Simulation summary

- Zn3Ir [I4/mmm]: HSE V/N 13.8 A^3/atom